First-principles data

[ωB97M-V//PBE0-D3(BJ)] gas-phase reaction SeCl(NH2) → SeCl + NH2 (remark: not checked against measurements): DH_298 (bond dissociation enthalpy) = 257.4 kJ mol⁻¹, reaction free energy at 298 K and 1 bar = 214 kJ mol⁻¹, reaction free energy at 500 K and 1 bar = 185 kJ mol⁻¹, reaction free energy at 700 K and 1 bar = 156 kJ mol⁻¹
[DFT-r2SCAN] a-InGaO (In:Ga = 3:1), O atom (bonded to 3 In and 1 Ga; 3.29 Å from the defect) at interstitial H (charge -1; as a hydroxyl; nearest metals In at 2.6 Å, In at 2.7 Å, In at 2.8 Å, In at 2.9 Å and In at 3.1 Å) (remark: not checked against measurements; a learned potential made the glass; it may ionize in a larger cell; metals trap two of the electrons, and in HSE06 such forms are almost never as stable as charge +1; without the cell's charged background, about 0.2 eV higher per unit of positive charge; with the core hole its sign may differ): initial-state oxygen 1s core-electron binding energy minus its mean value in the film without defects = 0.34 eV, O 1s binding energy shift without final-state effects, relative to the same atom in the absence of the defect = 0.06 eV
[DFT-r2SCAN] alpha-Al2O3 [R-3c], C on Al's site, charge +1, atom: O with 3 Al at 1.76 to 1.87 Å, 2.8 Å from the defect: ground-state Bader charge of O = -1.64 e, defect-induced change in the Bader charge on oxygen = 0.03 e
[DFT-HSE06] zinc-blende GaAs [F4̄3m, no. 216], N–vacancy defect pair (N_As–v_Ga), charge -1, spin 1, about Cs symmetry, nucleus: Ga with 4 As at 2.46 to 2.49 Å, 4.5 Å from the atom with the most spin, mean of 2 alike (remark: the isotropic part lacks core polarization): isotropic hyperfine parameter a(⁶⁹Ga) = 15.4 MHz, anisotropic part (A∥ − a_iso)/2 of the ⁶⁹Ga hyperfine interaction = 5.18 MHz